* CuBeO₂ (P4₂/mmc, #131), element: Cu: PBEsol+U+V (U and V by linear response) largest atomic magnetic moment from PBEsol+U+V 0.66 μB